Compound; System; Functional; Remark; Result
AlN(10-10) with Al-NH2 and N-H surface groups, one on each top Al and N atom; "reaction N-H* + N-Ga(NH2)2* → (N)2Ga(NH2)* + NH3 (condensation; following N-H* + GaMe3 → N-GaMe2* + CH4 and then N-GaMe2* + NH3 → N-GaMe(NH2)* + CH4 and then N-GaMe(NH2)* + NH3 → N-Ga(NH2)2* + CH4; the grafted Ga is bonded to one N and one NH2 of the surface), 0.93 nm² cell"; RPBE//r2SCAN+rVV10; not checked against measurements; "activation barrier 0.82 eV; reverse barrier (from the adsorbed products) 0.43 eV; overall barrier (largest rise from any state to a later one, desorption included) 1.20 eV"
Ti/ML-WS2 (single adatom) at 3% biaxial tension; -; rev-vdW-DF2; "the same calculation in r2SCAN+rVV10 missed its lab check on metal adatoms; a closer site of lower spin may have been missed"; adsorption energy from the free atom (negative if bound) -2.327 eV
H-containing amorphous SiOCN (11 at.% H, simulated as Si40O40N18C10H14); reaction Si-N + CH3OH → Si-OCH3 + H-N of one molecule with one Si-N bond, at one 1.74 Å bond picked as typical, with the attacked Si bonded to 2 O and 2 N, and the leaving N to 3 Si at angles of 107° and 124° to the bond; r2SCAN+rVV10; "this method missed its lab check on reaction energies; the glass is a bond-switching model"; "free energy of reaction (each gas at 1 bar, 25 °C) 1.67 eV; free energy of reaction (each gas at 1 bar, 400 °C) 2.41 eV; free energy of reaction (each gas at 1 bar, 900 °C) 3.35 eV"
B GB diffusion in fcc Ir (along the Σ3(112)[1-10] STGB); -; RPBE; the same calculation in r2SCAN missed its lab check; segregation energy from its most stable site in bulk Ir (negative if bound) -1.45 eV
six-coordinate site of α-AlF3(01-12); ligand transfer F* + NbCl5 → Cl* + NbFCl4, which hands Cl to a top Al atom (originally bonded to 6 F), 1.92 nm² cell; transition-state theory on ωB97M-V//r2SCAN+rVV10; "r2SCAN+rVV10 missed its lab check on barriers; a higher saddle may lie on the way; a lower path may exist; the products lie above the transition state"; "log10 of the rate constant of crossing the barrier in s⁻¹ (from the adsorbed state, 150 °C) -1.6; log10 of the rate constant of crossing the barrier in s⁻¹ (from the adsorbed state, 250 °C) 1.2; log10 of the rate constant of crossing the barrier in s⁻¹ (from the adsorbed state, 350 °C) 3.1"
an adlayer of atomic P on Al/Cu-terminated θ-CuAl2(101); 1.41 nm² cell; optB88-vdW//rev-vdW-DF2; "not checked against measurements; the surface itself rearranges; may be far too high, as forms that rebuild the surface were set aside"; "mean formation energy per adsorbate (10.7 per nm², against PH3(g) and H2(g)) -0.64 eV; mean formation energy per adsorbate (12.8 per nm², against PH3(g) and H2(g)) -0.55 eV"
In at the Σ9 (114)[1-10] symmetric tilt grain boundary in fcc Cu; substituting for Cu 3.6 Å from the boundary plane, one solute atom per 1.08 nm²; r²SCAN; this method missed its lab check; segregation energy from a substitutional site in bulk Cu (negative if bound) -0.21 eV
an O vacancy near the interface of amorphous HfO2 on amorphous Al2O3; 5.5 Å into the amorphous HfO2 from interface 1; r²SCAN; "one site in one model; a metastable level in HSE06; the same calculation in HSE06 missed its lab check"; transition level above valence band of amorphous HfO2 (+1/0) 3.35 eV
thermal ALD of HfSi on Si-terminated HfSi(210) (axes b < c < a) from Hf(CH3)2Cp2, then Si3H8; doses: 10 Pa for 2 s then 100 Pa for 10 s, with 5 s purges; a mean-field microkinetic model on optB88-vdW//rev-vdW-DF2 (worse than guessing on published processes); "this model missed its lab check; the model has no sink for the precursor's carbon, so any that stays limits growth; no growth of HfSi, with solid SiC favoured; that may be false, as this functional puts deposition too far uphill"; "net Hf growth per cycle (400 °C) 0.00 atoms/nm²; net Si growth per cycle (400 °C) 0.00 atoms/nm²"
bixbyite O3Y2; Al at an interstitial site (Al(i)), in the lowest form on its migration path; PBEsol; "a rival form or path lies close; not checked against measurements"; "lowest principal value of the elastic dipole (positive if it expands the crystal) (charge +1, Fermi level at the valence band top) 4.4 eV; middle principal value of the elastic dipole (positive if it expands the crystal) (charge +1, Fermi level at the valence band top) 4.4 eV; highest principal value of the elastic dipole (positive if it expands the crystal) (charge +1, Fermi level at the valence band top) 17.0 eV"
anatase (O2Ti); Ge-on-Ti substitution (GeTi), net spin 1 μB at charge +1 and 0 μB at charge 0; DD-r2SCAN; the host itself traps this carrier about as well; "transition level above valence band (+1/0) 0.83 eV; transition level below conduction band (+1/0) 3.14 eV"
Al adatom on Pt(100); -; r2SCAN+rVV10; this method missed its lab check on barriers; "hopping diffusion barrier in the easiest direction 1.394 eV; barrier for exchange with a surface atom 0.562 eV"